{"formula": "monoclinic LaYTa2O8", "sg": "C2", "xc": "HSEsol", "calculated widest DOS gap near the Fermi level EF [eV]": 5.576, "calculated E_gap (HOMO-LUMO) [eV]": 5.576}